Formula; Space group; Case; Functional; Remark; Formation energy [eV]
intermetallic Ti2CrCo; P4/mmm; neutral point defect Ti(Co), 32-atom cell, μ_i = μ_i(pure element); r2SCAN+rVV10; -; 1.31
Ag2SiTe4Zn; I-42m; neutral point defect V(Ag), 32-atom cell, μ_i = μ_i(pure element); r²SCAN; -; 0.32
Ag5Cu3; Cm; neutral Ag vacancy (site 2 of 4), 32-atom cell, Cu-rich; r2SCAN+rVV10; -; 1.17
As5Ga6Sb; Pm; neutral point defect Cu(i), 48-atom cell, μ_i = μ_i(pure element); r2SCAN+D3(BJ)-ATM; doubtful; 2.00
intermetallic MgPd2Ga; Fm-3m; neutral point defect V(Ga), 32-atom cell, μ_i = μ_i(pure element); GGA-PBEsol; -; 2.28
intermetallic Pt5Au4; I4/mmm; neutral point defect Pt(Au), platinum-rich, 27 atoms/cell; HSE; doubtful: it includes the strain energy of another functional's geometry; 0.23
MgMnO6Te; P312; neutral point defect V(O), 27-atom cell, μ_i = μ_i(pure element); r2SCAN+rVV10; not the ground state; 3.25
barium osmium hydride (Ba2OsH6); Fm-3m; neutral point defect V(H), 36-atom cell, μ_i = μ_i(pure element); r²SCAN; -; 1.73
Na3Ca3AlP4; P63mc; neutral P-on-Al antisite, 44-atom cell, from the pure elements; LDA; doubtful: it includes the strain energy of another functional's geometry; 2.28
magnesium nickel indium germanide (Mg3NiIn3Ge2); P31m; neutral point defect Ge(Mg), 27-atom cell, μ_i = μ_i(pure element); r²SCAN; -; 1.14
hafnium molybdenum germanide (HfMoGe); P31m; neutral point defect V(Ge) (next to 6 Hf and 3 Mo), 27-atom cell, μ_i = μ_i(pure element); r²SCAN; -; 3.33
intermetallic Ir3Ni; P4/mmm; neutral point defect Ni(Ir) (next to 12 Ir), iridium-rich, 32 atoms/cell; r2SCAN+SOC; doubtful: it includes the strain energy of another functional's geometry; 0.07
NaTl3Br4; Cmmm; neutral Na vacancy, 32-atom cell, from the pure elements; PET-MAD-S 1.6 (machine-learned potential); -; 2.96
titanium iridium oxide (Ti3IrO); I4/mcm; neutral point defect H(i), 30-atom cell, μ_i = μ_i(pure element); LDA; doubtful: it includes the strain energy of another functional's geometry; -0.45
calcium platinum zinc silicide (CaPt2ZnSi); P4/nmm; neutral point defect V(Si), 30-atom cell, μ_i = μ_i(pure element); r²SCAN; -; 2.01
gallium aluminum arsenide (Ga3Al4As7); R3; neutral point defect V(As) (site 3 of 3), 28-atom cell, μ_i = μ_i(pure element); HSE; doubtful: it includes the strain energy of another functional's geometry; 4.82
211 MAX phase AlCTa2; -; neutral point defect V(Al), 32-atom cell, μ_i = μ_i(pure element); revTPSS; doubtful: it includes the strain energy of another functional's geometry; 3.48
Cs3FH2; P-3m1; neutral point defect V(Cs) (next to 6 H), 24-atom cell, μ_i = μ_i(pure element); HSE; doubtful: it includes the strain energy of another functional's geometry; 3.33
Al6As5Sb; Pmm2; neutral point defect V(Al) (site 3 of 4), 72-atom cell, μ_i = μ_i(pure element); GGA-PBEsol; doubtful; 3.78
YRuPO; P4/nmm; neutral Ru-on-Y antisite, 32-atom cell, from the pure elements; GGA-PBEsol; -; 9.04
intermetallic Sc5AuAl4; P4/mmm; neutral point defect V(Sc) (site 3 of 3), 40-atom cell, μ_i = μ_i(pure element); GGA-PBEsol; -; 1.47
ZrWN2; P-6m2; neutral W interstitial, 32-atom cell, from the pure elements; r²SCAN; doubtful; 3.79
zirconium germanide (Zr5Ge4); P63/mcm; neutral point defect H(i), zirconium-rich, 36 atoms/cell; HSE; doubtful: it includes the strain energy of another functional's geometry; -0.06
half-Heusler lithium magnesium nitride; -; neutral point defect V(N), 48-atom cell, μ_i = μ_i(pure element); r²SCAN; doubtful; 5.17
magnesium scandium platinum silicide (MgScPt4Si2); Amm2; neutral point defect Sc(Pt) (site 1 of 2), 24-atom cell, μ_i = μ_i(pure element); GGA-PBEsol; -; 1.03
barium lead zirconium oxide (BaPbZr2O6); Cm; neutral point defect H(i), 30-atom cell, μ_i = μ_i(pure element); r²SCAN; -; 1.66
GeSi15; Pmm2; neutral Si vacancy (site 4 of 11), 32-atom cell, Si-rich; PET-OMat-S (machine-learned potential); -; 3.34
lanthanum scandium bismuth phosphide (La2Sc2Bi2P); I4/mmm; neutral point defect V(La), 35-atom cell, μ_i = μ_i(pure element); LDA; doubtful: it includes the strain energy of another functional's geometry; 2.22
Ca2Cu4GeAs3; P-4m2; neutral As vacancy (5-fold site), 30-atom cell, from the pure elements; r2SCAN+D3(BJ); -; 3.19
intermetallic CaPtGa; P-6m2; neutral point defect V(Ca), 36-atom cell, μ_i = μ_i(pure element); GGA-PBEsol; -; 3.08
Sn2SiGe2; P1; neutral Si vacancy (next to 3 Ge and 1 Sn), 30-atom cell, from the pure elements; PET-MAD-S 1.6 (machine-learned potential); -; 0.73
hafnium titanium nitride (HfTi2N3); P-1; neutral point defect V(Ti) (site 2 of 2), 24-atom cell, μ_i = μ_i(pure element); MACE-MPA-0 (machine-learned potential); -; 3.23